gaseous Si(OMe), name: methoxosilicon by binary-encounter-Bethe (BEB) theory on G0W0 levels//ωB97X-D3(BJ) (remark: this method missed its lab check) => peak total electron-impact ionization cross section 8.51 Å²
NH2 on C2H5-precovered Ru(0001) (3.9 C2H5/nm²), 1.02 nm² cell by rev-vdW-DF2 => shortest bond from adsorbate N to surface Ru 2.07 Å, N-H bond length within the adsorbate 1.03 Å
perovskite BaZrO3 with 1 Zr replaced by C in a supercell of 8 formula units, stress-free, space group R3m by r2SCAN+rVV10 (remark: not checked against measurements; its symmetry isn't settled) => largest displacement of O from its ideal site 0.41 Å
Ge(100)-(2×1):H with one H per dimer atom, etch step (*Ge)2(*GeH)Ge(OH) + H2O(g) → (*Ge)2Ge(OH)2 + *GeH2 (H2O breaking the Ge-Ge dimer bond), 1.28 nm² cell by r2SCAN+rVV10 (remark: its k-points omit Γ, so the gap may be too wide) => highest occupied level of the slab (before the step, relative to vacuum) -4.93 eV, lowest unoccupied level of the slab (before the step, relative to vacuum) -3.54 eV
WF6 + HBr → WBrF5 + HF (gas-phase protonolysis) by PBE0-D3(BJ)//ωB97X-D3(BJ) (remark: the same calculation in ωB97M-V missed its lab check on activation energies; part of the path wasn't followed, so the barrier may be higher) => activation enthalpy at 298 K (from separated reactants, singlet path) 102.2 kJ/mol
nitrogen vacancy near the interface of (0001)-oriented Al0.25Ga0.75N with Al2O3, 3.5 Å into the Al0.25Ga0.75N from interface 2, the N face, (000-1), of Al0.25Ga0.75N against Al2O3, at a site bonded to 4 Ga by HISS (remark: one site in one model; a metastable level in HSE06; not converged with the cell's size; the same calculation in HSE06 missed its lab check) => transition level above valence band of Al0.25Ga0.75N (+3/+2) 1.65 eV
polar o-Hf0.5Zr0.5O2 with 6.25% of the cations replaced by K and 4.69% of the O sites left vacant as compensation, stress-free, one quasi-random Hf15Zr15K2O61 cell by r2SCAN+rVV10 (remark: a more distorted form of the stress-free polar phase is lower) => density 7.810 g/cm³, effective polar phonon frequency 303 cm-1
H3O⁺-assisted hydrolysis of Si(OSiH3)(OH)2–OSiH3 (a cluster mimicking SiO2) at the Si–O bond in water, 6 further explicit waters, etchant at 1 mol/L, associative path by LC-ωPBE-D3(BJ)/SMD//B3LYP-D4 (remark: this method missed its lab check; probably too high, as the hydronium must stay beside the bond) => Gibbs energy barrier at 25 °C (largest rise from the reactants or any minimum reached first) 79.7 kJ/mol, log10 of the Eyring rate per bond in s⁻¹ (25 °C, 1 mol/L of etchant) -1.2